First-principles data

Li<sub>3</sub>BrI<sub>2</sub> [Imm2] by B3PW91 => computed band gap 5.7 eV
Mo3GeSi5 [I4mm], +1% biaxial strain in the (110) plane by r²SCAN => computed band gap 0.0 eV
ZnAg<sub>3</sub> [Pm-3m] by HSE06 => computed band gap 0.0 eV
Hf<sub>3</sub>C<sub>2</sub>Sb [P6<sub>3</sub>/mmc], (0001)-plane biaxial strain: +1.5% by AM05 => computed band gap 0.0 eV
Na<sub>2</sub>LaInSe<sub>4</sub> [P2/m] by WC => computed band gap 0.5 eV
Cu<sub>4</sub>ZnHgSn<sub>2</sub>Se<sub>6</sub>Te<sub>2</sub> [Cm], -3% strain applied along the [010] axis by optPBE-vdW => computed band gap 0.0 eV
NaSr<sub>4</sub>Ta<sub>3</sub>O<sub>12</sub> [Im-3m] by HSE06 => computed band gap 4.7 eV
Mn<sub>2</sub>Pd<sub>3</sub>Ni [C2/m] by PBEsol => computed band gap 0.0 eV
Sc<sub>4</sub>YN<sub>5</sub> [I4/m] by r²SCAN => computed band gap 0.4 eV
K<sub>4</sub>HgP<sub>2</sub> [R-3m], (11-20)-plane biaxial strain: -0.5% by HSE06@PBE => computed band gap 1.6 eV
Zr<sub>6</sub>CuSn [Pm-3] by HSE06 => computed band gap 0.0 eV
AlIn<sub>2</sub>Se<sub>3</sub> [P1], +3.6% strain applied along the [010] axis by evGW0@r2SCAN => computed band gap 1.9 eV